Compound	Space group	Functional	Calculated band gap [eV]
Ca2FeNbO6	P21/c	hybrid DFT (HSE06)	3.5